Within DFT-PBE, SrAl₂TiO₆ in Imm2 (under biaxial strain of -1% in the (010) plane) is found to have a strain-induced change in total energy of 2.164 meV/atom and a mean in-plane stress σ∥ (positive = tensile) of -3.129 GPa.

Within DFT-PBEsol, Li₂SbVO₆ in R-3 is found to have a lowest ω_opt(Γ) (< 0 if imaginary) of 146.5 cm⁻¹.

Within DFT-PBEsol, Ba₂F₃Cl in R3m is found to have an electron effective mass of 0.49 m_e.

Within SevenNet-0 (machine-learned potential), Ru₂NbN₃ in P-3m1 (remark: doubtful: it relaxed to a cell whose proportions differ from the given one's by over 8%; without LO-TO splitting) is found to have a highest Γ-point phonon frequency of 574 cm⁻¹.

Within DFT (r2SCAN), In2NAs in R3m (-2% uniaxial strain along [0001]) is found to have a calculated band gap Eg of 0.00 eV.

TaNb3VN5 in Cm was studied in PET-OMat-S (machine-learned potential), where its formation energy per atom equals -1.15 eV per atom.

NaAuTe in P6₃/mmc (+1% strain applied along the [0001] axis) was studied in DFT (r2SCAN) (remark: without LO-TO splitting), where its highest Γ-point phonon frequency equals 128 cm⁻¹.

Within DFT-PBEsol, TiPdSi₂ in Pmn2₁ (+0.5% strain applied along the [001] axis) is found to have a DOS within ~0.2 eV of EF of 0.419 states/eV per atom, a strain-induced change in total energy of 0.198 meV/atom and a uniaxial normal stress (compression negative) of 1.039 GPa.

TaNbCo₆ in P4/mmm (-2% strain applied along the [100] axis) was studied in MACE-MPA-0 (machine-learned potential), where its volume per atom equals 12.1 A^3/atom.

Within rSCAN, blue gold (AuIn₂) (under biaxial strain of -0.5% in the (001) plane) is found to have a calculated band gap Eg of 0.00 eV. In the lab, unstrained AuIn2 (Fm-3m) shows a band gap of 0 eV (a metal, no gap).

Within DFT-PBEsol, Sn₃N₄ in I-43d (remark: without LO-TO splitting) is found to have a highest Γ-point phonon frequency of 700 cm⁻¹.

Within DFT-PBE, Ni3N in P6322 (-2% biaxial strain in the (0001) plane) is found to have a volume per atom of 9.7 A^3/atom.

MgZnO2 in R3m (+3% biaxial strain in the (0001) plane, other dimensions held) was studied in PET-OMat-S+D3(BJ) (machine-learned potential), where its strain-induced change in total energy equals 19.32 meV/atom and its mean in-plane stress σ∥ (positive = tensile) equals 8.089 GPa.

AgCu₃Ni₂Sn₂ in Pmm2 (+1.5% strain applied along the [100] axis) was studied in PET-OMat-S (machine-learned potential), where its volume per atom equals 14.7 A^3/atom.

InGa5P6 in R3 was studied in DFT-PBEsol, where its electron effective mass equals 0.16 m_e.

Within DFT (r2SCAN), wurtzite GaN (under biaxial strain of +2% in the (0001) plane, other dimensions fixed) is found to have a hole eff. mass (directional harmonic avg.) of 0.385 m_e, a strain-induced change in total energy of 13.41 meV/atom and a mean in-plane stress σ∥ (positive = tensile) of 9.036 GPa. Experimentally, unstrained GaN (P63mc) has a hole mass of 0.6 m_e (density-of-states).